Q: What does r2SCAN meta-GGA give for BaMoO<sub>6</sub>Se (P2<sub>1</sub>/c) (calculated at 300 K)?
A: The lattice contribution to the thermal conductivity is 1.0 W m-1 K-1, the isotopically pure κ<sub>ph</sub> is 1.0 W m-1 K-1, the κ<sub>lat</sub> (grain size 100 nm) is 0.95 W m-1 K-1, the thermal diffusivity α (lattice only) is 0.49 mm²/s, the ρc_v is 2.12 MJ/(m³ K) and the heat-capacity-weighted mean anharmonic linewidth relative to frequency (%) is 3.6.